Simulation summary

At the DFT (PBEsol) level, monoclinic gadolinium pyrosilicate [C2/m] (+1.5% equibiaxial strain in (100)) (remark: without LO-TO splitting) shows a highest optical phonon frequency at Γ of 1047 cm⁻¹.